When GeTiN2O [I4mm] (on the lattice of HfTiN2O) is calculated with r2SCAN+rVV10, the DOS within ~0.2 eV of EF is 0.025 states/eV per atom.